Calculated properties

We ran transition-state theory on rev-vdW-DF2//r²SCAN+rVV10 on CF3COOH adsorbed on methylated a-SiO₂ slab modeling SiOCH, bearing 2.8 Si-CH₃ groups and 1.4 OH groups per nm² (1.45 nm² cell) (remark: not checked against measurements; one patch of a glass that a learned potential made; the slab may have a lower form) and found that its Arrhenius activation energy of molecular desorption at 250 °C is 0.66 eV, its log10 of the molecular desorption rate constant in s⁻¹ at 150 °C is 9.6, its log10 of the molecular desorption rate constant in s⁻¹ at 250 °C is 11.2, its log10 of the molecular desorption rate constant in s⁻¹ at 350 °C is 12.2 and its log10 of the molecular desorption rate constant in s⁻¹ at 450 °C is 12.9.
We ran LAK on r²SCAN geometries on an O atom (bonded to 2 In and 2 Ga at 1.89 to 2.30 Å) in InGaZnO₄ (amorphous, low density, 5.53 g/cm³) (defect-free, quenched sample 7) (remark: such values missed their lab check; a learned potential made the glass) and found that its C_Q (e²qQ/h) of ¹⁷O is 3.07 MHz.